Simulation summary

PET-OMat-S (machine-learned potential) gives Ni₆Ge₂Si in #174 a bulk modulus B_0 of 175 GPa.